Computed values

Compound  Space group  System  Functional  Remark  Result
Sr2Pt4NiSi3  P-4m2, tetragonal  -  r²SCAN  -  cell parameter a 4.276 Å; unit cell dimension c 9.919 Å
SrPd4Si  Pmma, orthorhombic  Y on the Sr site (Y_{Sr}), site fraction 1/4  PBEsol+SOC  -  density of states within about 0.4 eV of the Fermi energy 0.336 states/eV per atom
Ir5AuZn6  Immm, orthorhombic  neutral Ir vacancy (V_{Ir}) (site 1 of 3), 24-atom supercell  GGA-PBEsol  -  density of states within about 0.4 eV of the Fermi energy 0.564 states/eV per atom
Pt5Zn4Ga(1 0 1)  P4/mmm, tetragonal  5.6 Å thick  GGA-PBEsol  -  density of states within about 0.2 eV of the Fermi energy 0.298 states/eV per atom
Pb5SSe4(0 0 1)  I4/m, tetragonal  12.1 Å thick  N12  -  CBM depth below vacuum 3.01 eV
AlGeO3  P-31m  (11-20) surface, 9.7 Å film  mTASK  -  calculated energy band gap 3.65 eV
lead monoxide(1 0 0)  P2_12_12_1, orthorhombic  7.9 Å thick  GGA-PBEsol  -  CBM depth below vacuum 3.16 eV
V2TaNb2C5  C2/m  -  r2SCAN+rVV10  -  density of states within about 0.2 eV of the Fermi energy 0.341 states/eV per atom
In2MnNiO6  P21/c  (010) surface, 10.6 Å film  GGA-PBEsol  -  surface energy σ 1.34 J m-2
Ga2TeS  -  atomically thin sheet  HSE06  -  CBM depth below vacuum 3.91 eV
CrPtNi3(1 0 0)  C2/m, monoclinic  12.7 Å thick  HISS  -  work function 4.44 eV
PdCuAsO  P4/nmm, tetragonal  -  r²SCAN  -  calculated energy band gap 0.00 eV
YHSe2  -  neutral Y vacancy in a sheet, 32-atom cell  r²SCAN  doubtful  CBM depth below vacuum 5.18 eV
americium trichloride(0001)  P6_3/m, hexagonal  4.1 Å thick  r²SCAN  doubtful: it includes the strain energy of another functional's geometry  surface energy σ 0.04 J m-2
LaFeAl11  P-1, triclinic  neutral interstitial Al (Al_{i}), 26-atom supercell  HISS  -  density of states within about 0.4 eV of the Fermi energy 0.349 states/eV per atom
Rb2PuCl6(10-10)  P-3m1, trigonal  6.3 Å thick  HSE06  -  ionization potential (IP) 7.06 eV
HfZrC  P3m1, trigonal  -  SevenNet-l3i5 (machine-learned potential)  -  bulk modulus 118 GPa
Hf2VSnS8  P2/m, monoclinic  -  HSE06+D3(BJ)  -  net magnetic moment μ 0.08 μB per atom
Sr2SbBr(1 1 0)  I4_1/amd, tetragonal  9.2 Å thick  HISS+SOC  -  calculated smallest direct gap 1.538 eV
VOF  P41212  (001) surface, 12.1 Å film  GGA-PBEsol  -  work function 3.39 eV
Ti2CuAl4  R3m  -  r²SCAN  -  cell parameter a 2.826 Å; unit cell dimension c 47.41 Å; density 4.058 g/cm^3; avg. NN distance r_NN 2.740 Å; smallest interatomic separation 2.576 Å
Cs2CaCl2I2  I4/mmm  (100) surface, 10.8 Å film  HSE03  -  ionization potential (IP) 5.96 eV
Sc5AsTe5  C2/m, monoclinic  -  PET-OMat-S (machine-learned potential)  -  bulk modulus 54 GPa
Te2As2Se  -  atomically thin sheet  LDA  -  calculated largest E_g near the Fermi energy 0.766 eV; calculated energy of the lowest unoccupied state relative to the highest occupied state 0.766 eV
ScPtAgZn  F-43m  (110) surface, 6.8 Å film  HSE06  doubtful: it includes the strain energy of another functional's geometry  surface energy σ 1.14 J m-2
YAlGeO5  Pbam  F substituting for O (next to 2 Ge), 1 in 20  r²SCAN  -  substitutional energy 1.74 eV
Ta3Mo  -  film with its surfaces parallel to the (001) planes, ~11 Å thick ({332} of the parent cubic lattice), outermost Ta replaced by W  GGA-PBEsol  -  avg. NN distance r_NN 2.641 Å; separation of the outermost nuclei along the surface normal 9.579 Å; distance from a substituent to the closest unsubstituted atom of the slab 2.479 Å
KInSbH(11-20)  R3m, rhombohedral  13.6 Å thick  HISS  -  calculated smallest direct gap 1.985 eV
USOCl2  R3m  -  MACE-MPA-0+D3(BJ) (machine-learned potential)  doubtful: the cell and its end members may not have kept one structure  ΔH_mix relative to UO2Cl2 (R-3m) and US2Cl2 (R-3m) 42.50 meV atom⁻¹
CoSnF6  R-3  (10-10) surface, 6.0 Å film  HSE06  -  net magnetic moment μ 0.38 μB per atom
Zr2Rh2Ag  P4/mbm  (100) surface, 11.2 Å film  SCAN+rVV10  -  work function 3.90 eV
LT-TiPtGe  -  -  HSE06  -  calculated largest E_g near the Fermi energy 1.640 eV; calculated energy of the lowest unoccupied state relative to the highest occupied state 1.640 eV